First-principles data

Compound & Symmetry & Functional & Remark & Highest phonon wavenumber at q = 0 (without LO–TO splitting) [cm-1] \\
\hline
Tl$_{2}$Pt$_{3}$SeS & R3m, #160 & MACE-MPA-0 (machine-learned potential) & doubtful: it relaxed to a cell whose proportions differ from the given one's by over 8%; without LO-TO splitting & 271 \\
Hg$_{3}$Sn$_{3}$S$_{2}$Te$_{4}$ & Pm, #6 & MACE-MPA-0 (machine-learned potential) & without LO-TO splitting & 199 \\
Ga$_{4}$Pt$_{2}$Mg$_{3}$ & C2/m, #12 & PET-OMat-S (machine-learned potential) & without LO-TO splitting & 258 \\
AgScSe$_{2}$ & P-42$_{1}$m, #113 & SevenNet-0 (machine-learned potential) & without LO-TO splitting & 192 \\